* C_i near the SiO2/4H-SiC interface, polar (0001) and (000-1) faces, interface 1 of 4H-SiC(0001) (Si face) with SiO2, 6.8 Å into the 4H-SiC, 1 C + 2 Si neighbours bonded for q = +2, 1 C + 3 Si for q = -2: HISS (remark: one site in one model; the same calculation in HSE06 missed its lab check) thermodynamic charge-state transition energy (+1/0) measured from the valence band top of 4H-SiC 1.88 eV, thermodynamic charge-state transition energy (0/-1) measured from the valence band top of 4H-SiC 2.77 eV, thermodynamic charge-state transition energy (-1/-2) measured from the valence band top of 4H-SiC 3.25 eV